Simulation summary

We ran DFT (r2SCAN) on the Sc-Ta-Fe compound Sc₂TaFe₂ (space group Cmmm) and found that its states at Fermi level with spin-orbit coupling is 0.61 per eV per atom and its cohesive energy with spin-orbit coupling is 4.92 eV/atom.